Calculated properties

Al2In3Ga3N8 [P3m1] by DFT (PBEsol) => calculated E_gap 0.32 eV